First-principles data

HSE06+D3 run on VCl3 in P-31m finished: largest spin moment on one atom = 1.887 μB
HSE03 run on ZnK4P2 in R-3m finished: calculated band gap = 1.53 eV
GFN1-xTB (tight binding) run on Si3C2Ge in P-4m2 finished: density of states within about 0.4 eV of the Fermi level = 0.097 states/eV per atom
DFT-r2SCAN run on Fe2ZrSr3O9 in P-3m1, neutral Sr monovacancy (site 1 of 2), 45-atom supercell, referenced to the pure elements finished: formation energy = 8.51 eV
TM run on AgSe2O5 in P-1, neutral O monovacancy (site 5 of 5), 32-site supercell finished: net spin moment of the cell = 0.001 μB, largest spin moment on one atom = 0.000 μB
AM05 run on CuBC4N4 in P-43m, Cd on the Cu site, substituted fraction x = 1/4 finished: net spin moment of the cell = 0.999 μB, largest spin moment on one atom = 0.040 μB
DFT-r2SCAN run on Zn4Ag4Au5 in P-1, neutral interstitial Au, 26-site supercell (remark: doubtful: the cell, or its vacuum, may be too small for this result) finished: density of states within about 0.4 eV of the Fermi level = 0.247 states/eV per atom
DFT-HSE06 run on SnPb3Se2Te2 in R3m, neutral Sn-on-Se antisite defect (next to 6 Pb), 32-site supercell finished: calculated widest gap near the Fermi level = 0.246 eV, calculated gap between filled and empty levels = 0.000 eV